Ba₂LaFeO₆ (barium lanthanum iron oxide) (Fm3̄m, no. 225) | HSE06 (remark: not the ground state) | lowest optical phonon at the zone centre (negative if imaginary) 44.30 cm⁻¹